compound & case & theory & remark & result \\
\hline
t-Hf0.5Zr0.5O2 (101) slab in vacuum (P42/nmc, 6 cation layers) & indexed on a 3.6 × 3.6 × 5.2 Å cell, Hf and Zr in alternate planes, with 2 H2O taken up on each face, doped with 1 Sr for Hf and 1 O vacancy per 45 Å² cell, dopants in the outermost cation layer at the face with the higher vacuum level before doping & PBEsol on r²SCAN+rVV10 geometries & not checked against measurements & ΔE_sol (host + rock-salt SrO → doped host + monoclinic HfO2) -1.304 eV per Sr \\
W(110), with half a layer of O in threefold hollows (2×1) & Cl atom (in Cl3Ti; bonded to Ti) of the adsorbed product of the step TiCl4 → TiCl3* + Cl*, coverage 0.88 per nm² & PBEsol ΔSCF on r²SCAN+rVV10 geometries & its lab check passed, but had no case like this; the product may have lower forms & Cl 2p3/2 BE (vs. EF, one-point calibration to experiment) 198.30 eV \\
reaction Rh(cyclo[CCH2CH2CHCHCH2CH2CH])(EtCp)* → Rh(EtCp)* + cyclo[CCH2CH2CHCHCH2CH2CH]* on Rh(100) & - & harmonic transition-state theory on RPBE//rev-vdW-DF2 & an adsorbate's ring lies on the surface, and has nearly left its metal; a much lower path may exist; DFT didn't follow the whole path; the saddle is mainly another motion than the bond's breaking & log10 of the forward rate constant in s⁻¹ at 200 °C -6.2; log10 of the forward rate constant in s⁻¹ at 300 °C -2.8; log10 of the forward rate constant in s⁻¹ at 400 °C -0.4 \\
Zr substitutional at the S site of freestanding single-layer 2H-WS2 & - & HSE06 & such sites, shapes and spins missed their lab check & M_tot (spin only, q = -1) 1 μ_B; nearest-neighbor Zr–W distance in charge state -1 2.70 Å; Bader charge on Zr (q = -1) 1.29 e \\